Calculated properties

## CePO4 (P21/c)
r2SCAN+D4 results
net spin moment: 0.17 Bohr magnetons per atom

## Rb2Zn3(SeO3)4 (P21/c), at the r2SCAN geometry
G₀W₀@r2SCAN results
calculated E_g^dir: 7.08 eV

## TaFe2 (P63/mmc)
r2SCAN0 results
average volume per atom: 14.3 A^3/atom

## beryllonite (NaBePO4) (P21/c)
HSEsol results
calculated E_g^dir: 7.65 eV

## rutile (TiO2)
r2SCAN+D3 results
ΔE_f: -3.33 eV per atom
observed: formation enthalpy = -944 kJ/mol (rutile, 298 K)

## Sn2Ta2O7 (Fd-3m), at the r2SCAN geometry
QSGW with the vertex results
calculated electronic band gap: 3.01 eV

## spinel CuV2S4
PBE+U results
calculated electronic band gap: 0.00 eV
observed: band gap = 0 eV (spinel, a metal, no gap)

## NaBrO3 (P213)
rev-vdW-DF2 results
elastic stiffness coefficient c33: 61.4 GPa
elastic stiffness coefficient c44: 16.9 GPa
elastic stiffness coefficient c66: 16.9 GPa
observed: C44 = 15 GPa (cubic, single crystal, 298 K)